crystal; space group; case; functional; remark; surface energy [J/m^2]
Al₂La₃Mg; P4/mmm; (110) surface plane, 10.6 Å thick film; r2SCAN+SOC; -; 0.86
Pt₃W; P6₃/mmc; (10-10) surface plane, 9.5 Å thick film; HSE06 hybrid DFT; doubtful: it includes the strain energy of another functional's geometry; 1.94